Computed values

an extra Au atom in hydrogenated amorphous silicon carbonitride (SiCN:H) with 39% H, charge 0, mean over cells | r2SCAN+rVV10 on r2SCAN geometries (remark: not checked against measurements; the glass is a bond-switching model; a lower path may be missing; charge or spin leaves the guest in some cells) | ΔE‡ for 10 Å migration from the lowest-energy site 1.46 eV
dangling bond of a carbon antisite (top-layer silicon site, bonded to three carbon atoms) near the polar-face 4H-SiC–SiO2 interface of model 4, 0.9 Å into the 4H-SiC from interface 1, the Si face, (0001), of 4H-SiC against SiO2, total charge 0, reaction: C-Cl + H2O → C-OH + HCl | RPBE (remark: one path at one site in one model; an end point may not be fully relaxed; the path dips below its start; not checked against measurements) | forward energy barrier 2.30 eV | reaction energy, ΔE 0.14 eV
gaseous Al(CH3CH(CH3)O)(CH3S)(CH3) | ωB97X-D3(BJ) | dipole moment 0.99 D
[Sc(C2H5NO2)(OH)(H2O)4]2+ = [Sc(C2H4NO2)(OH)(H2O)4]+ + H+ (aqueous), ligand, in any protonation state: glycinate | PBE0-D3(BJ)/SMD//B3LYP-D4 with 12 explicit outer waters (remark: the same calculation in ωB97M-V/SMD missed its lab check; the method's mean absolute error on like measurements is 2.2 log units) | pKa value at 25 °C 3.5
a free-standing (-111) film of 6 cation layers cut from monoclinic (P21/c) ZrO2, with 2 H2O taken up on each face, doped with 2 N for O and 1 O vacancy per 44 Å² cell, dopants in the second cation layer | LDA on r2SCAN+rVV10 geometries (remark: not checked against measurements; sensitive to the arrangement of H) | change in the vacuum level difference across the slab relative to the undoped slab (surface closer to the dopants minus surface farther away) 0.21 eV
free-standing 2H-MoSe2 monolayer with W at the Se site | rev-vdW-DF2 (remark: such values missed their lab check) | ε(-1/0) − Ev 1.18 eV | Ec − ε(-1/0) 0.32 eV | ε(0/-1) vs. vacuum -4.36 eV
regular Si atom (as a self-trapping site) near the interface of amorphous HfO2 on amorphous SiO2, interface 1, depth 2.2 Å into a-SiO2, 4 oxygen neighbors | TASK (remark: one site in one model; the same calculation in HSE06 missed its lab check) | thermodynamic charge-state transition energy (0/-2) measured from the valence band top of amorphous HfO2 5.31 eV
amorphous Sc2O3 network, one triplet O2 molecule, transition state at a single cell's bottleneck: centre to nearest atom of the empty glass 1.57 Å, shortest guest–glass separation O···Sc 2.22 Å | r2SCAN+rVV10 (remark: a learned potential made the glass; bonds of the glass change; the search can miss sites where the gas takes an electron or reacts; for the intact gas, which may also react with the glass; what the saddle joins is unconfirmed; the gas is partly an ion, which semilocal DFT favours; some of the gas's spin passes to the glass; a lower path may be missing; the top is approximate, as no saddle converged) | highest harmonic frequency of the guest (host atoms fixed) 1000 cm⁻¹ | 2nd highest guest harmonic frequency in the frozen-host approximation 420 cm⁻¹ | 3rd largest harmonic wavenumber of the guest species with the host immobilized 340 cm⁻¹ | guest harm. vib. freq. (4th highest, glass fixed) 300 cm⁻¹ | guest harm. vib. freq. (5th highest, glass fixed) 250 cm⁻¹
aqueous-phase Si–N bond scission by H3PO4 + H3O⁺ in the SiCN model cluster Si(CH3)(NH2)2-NHSiH3, 1 M pre-complexed etchant, +3 explicit H2O, associative route | PBE0-D3(BJ)/SMD//B3LYP-D4 (remark: this method missed its lab check; the change with temperature is unreliable; probably overstates the barrier, as another protonated group would leave first; ωB97M-V's Si-N barriers are far below those from measured etch rates) | log₁₀(k_TST/s⁻¹) per bond (80 °C, [preassociated etchant] = 1 M) 6.5 | log₁₀(k_TST/s⁻¹) per bond (160 °C, [preassociated etchant] = 1 M) 7.7
La,F-codoped polar orthorhombic HfO2 (Pca2₁) with La on 12.5% of cation sites and F on 6.25% of anion sites, stress-free, Hf28La4O60F4 SQS supercell, one configuration | r2SCAN+rVV10 | mean BEC of La 4.27 e | mean BEC of Hf 5.15 e | mean BEC of O -2.59 e | mean BEC of F -1.57 e
hexagonal La2O3 (P-3m1), Hf on La's site next to Hf on La's site, charge +1, spin 1/2, about C1 symmetry, nucleus: La with 7 O at 2.40 to 2.85 Å, 5.08 Å from the atom with the most spin | r2SCAN on HSE06 geometries (remark: this charge is never the stable one; the isotropic part lacks core polarization) | A_iso(¹³⁹La) -11.6 MHz | b(¹³⁹La) (A∥ = a_iso + 2b) 3.21 MHz
CFCCHC(CF2)O adsorbate on Al/Cu-terminated θ-phase CuAl2(101) | rev-vdW-DF2 (remark: the surface itself rearranges) | shortest O-Al distance (adsorbate O, surface Al) 1.92 angstrom | shortest C-Al distance (adsorbate C, surface Al) 1.99 angstrom | shortest C-Cu distance (adsorbate C, surface Cu) 2.15 angstrom | d(O–C) in the adsorbate 1.38 angstrom | longest intra-adsorbate C-C bond length 1.50 angstrom | d_max(C-F) within the adsorbate 1.45 angstrom